First-principles data

DFT-r2SCAN gives Al4GaPdSc [P4/mmm, #123] an electronic density of states near the Fermi level (within about 0.2 eV) of 0.282 states/eV per atom.

r2SCAN+SOC predicts that AgTi6Ge [P-6m2, #187] (keeping the Ti6AgSn lattice) (remark: doubtful: the average over energy may be far from the value at the Fermi level itself, and can even change the other way) has an electronic density of states near the Fermi level (within about 0.2 eV) of 1.116 states/eV per atom.

optB86b-vdW gives Mg2Al2S3Te2 [P-3m1] a hole effective mass (harmonic mean over directions) of 0.346 m_0, a modulus of rigidity (Hill average) of 21.09 GPa, a Young's modulus (Voigt–Reuss–Hill average) of 52.87 GPa, a single-crystal elastic constant C11 of 87.85 GPa and a single-crystal elastic constant C12 of 29.34 GPa.

DFT-PBEsol predicts that scheelite NbLuO4 [I41/a, #88] ((001) in-plane biaxial strain of +1%, no out-of-plane cell relaxation) has an energy difference ΔE with respect to the unstrained lattice of 2.922 meV/atom and an average in-plane stress (tensile positive) of 3.886 GPa.

MGGAC predicts that Al3AgAs2Te2 [P-4m2, #115] has a theoretical direct band gap of 1.688 eV.

DFT-r2SCAN predicts that Fe2IrAu [C2/m] has an a of 5.521 angstrom, a unit-cell parameter b of 5.524 angstrom, a cell parameter along the c axis of 3.710 angstrom, a crystallographic density D_x of 14.70 g/cm³, a mean NN distance of 2.693 angstrom and a mean separation ⟨d⟩ between iridium and its 12 closest neighbors of 2.716 angstrom.

SevenNet-l3i5 (machine-learned potential) gives Ti4Mo [I4/m] (remark: without LO-TO splitting) a highest-frequency Γ mode without LO–TO splitting of 196 cm^-1.

DFT-HSE06 predicts that RhW4 [R-3m, #166] (keeping the Nb4Rh lattice) has an electronic density of states near the Fermi level (within about 0.2 eV) of 1.008 states/eV per atom.

DFT-r2SCAN gives Ru2Sc3Zn [P4/mmm, #123] a ρλ along the c-axis of 9.579 10⁻¹⁶ Ω m².

PET-OMat-S (machine-learned potential) gives MgGeN2 [I-42d, #122] an atomic volume of 12.1 Å^3/atom.

MACE-MPA-0 (machine-learned potential) predicts that ZnTi2Ge [I4/mmm, #139] (remark: without LO-TO splitting) has a highest-frequency Γ mode without LO–TO splitting of 256 cm^-1.

DFT-HSE06 predicts that L12 Ir3Ti (5 GPa) has an electronic density of states near the Fermi level (within about 0.2 eV) of 0.477 states/eV per atom and an average Fermi velocity of 5.853 10⁵ m/s.